First-principles data

formula & case & functional & remark & solute segregation energy at the as-cleaved fracture surface, no redistribution to more stable sites, relative to a substitutional site in bulk Ru (negative means attraction to the surface) [eV] \\
\hline
W solute at the (20-21)[1-210] symmetrical tilt grain boundary in hcp Ru & 0.72 nm² per solute atom & r²SCAN & not checked against measurements; the host has moments that may be an artifact & 0.12 \\